Calculated properties

Calculations on the reaction SiC4H11* → C4H9* + SiH* + H* at a full inhibitor layer of butylsilane (bound by SiH3(nBu) → SiC4H11* + ½ H2; 6.1 per nm²) on clean Cu(111) surface (simulation cell cross-section 1.48 nm²) with optB88-vdW//r2SCAN+rVV10 (remark: r2SCAN+rVV10 missed its lab check on layers' densities and losses; other bonds change too; the products may lie far above their lowest places) yield a reaction energy to the adsorbed products of 1.67 eV.

Calculations on the reaction Ru(dmpd)* + H2 → RuH* + Hdmpd on amorphous Ta2O5 surface with 4.7 OH per nm², after ligand-exchange chemisorption O-H* + Ru(dmpd)2 → O-Ru(dmpd)* + Hdmpd (cell footprint 1.27 nm², gas pressure set to 10 Pa) with transition-state theory on HSE06-D3(BJ)//r2SCAN+rVV10 (remark: not checked against measurements; one patch of a glass that a learned potential made; the precursor's own reaction is doubtful; the product can fall back, so it assumes a further step that takes 1 s; the reference surface relaxed to a lower form; the saddle covers only part of the step; the slab has a lower form) yield a log10 of the net rate per site in s⁻¹ at 150 °C, ignoring competing reactions of -9.1, a log10 of the net rate per site in s⁻¹ at 250 °C, ignoring competing reactions of -9.5, a log10 of the net rate per site in s⁻¹ at 350 °C, ignoring competing reactions of -9.8 and a log10 of the net rate per site in s⁻¹ at 450 °C, ignoring competing reactions of -10.0.

With transition-state theory on r2SCAN+rVV10, we obtain for the reaction Ru(EtCp)(dmpd) → Ru(EtCp)* + dmpd* (Ru(EtCp)(dmpd) = (2,4-dimethylpentadienyl)(ethylcyclopentadienyl)ruthenium) on clean Mo(110) surface (cell footprint 1.12 nm², gas pressure set to 10 Pa) (remark: this method missed its lab check on sticking probabilities; a higher saddle may lie on the way; crowded by its periodic images; the adsorbed molecule has a nearly broken bond; with estimated vibrations) a log10 of the net rate per site in s⁻¹ at 150 °C, ignoring competing reactions of 2.7, a log10 of the net rate per site in s⁻¹ at 250 °C, ignoring competing reactions of 4.0, a log10 of the net rate per site in s⁻¹ at 350 °C, ignoring competing reactions of 4.1 and a log10 of the net rate per site in s⁻¹ at 450 °C, ignoring competing reactions of 4.1.

With transition-state theory on r2SCAN+rVV10, we obtain for the reaction O-H* + MoO2Cl2 → O-MoO2Cl* + HCl at a full inhibitor layer of butylsilane (bound by SiH3(nBu) + H* → SiC4H11* + H2; 2.7 per nm²), less one molecule per cell, on a-Al2O3 with an OH site density of 7.2 sites/nm² (cell footprint 1.11 nm², gas pressure set to 10 Pa) (remark: not checked against measurements; a higher saddle may lie on the way; an unconfirmed saddle; one patch of a glass that a learned potential made; the slab has a lower form; with estimated vibrations) an Arrhenius activation energy at 400 °C, relative to the adsorbed state of 0.43 eV, a log10 of the prefactor of the reaction from the adsorbed state in s⁻¹ at 400 °C of 13.2, a log10 k_fwd (k_fwd in s⁻¹, adsorbed reactant) at 400 °C of 10.0, a log10 of the reverse rate constant in s⁻¹ at 400 °C of 11.2 and a log10 of the probability of reaction per gas-surface collision at 400 °C of -2.3.